Simulation summary

- Nb4N4S3O (space group #1): r2SCAN (remark: doubtful: the cell and its end members may not have kept one structure) alloy formation enthalpy from the P21/c parent compounds NbNO and NbNS 66.45 meV/atom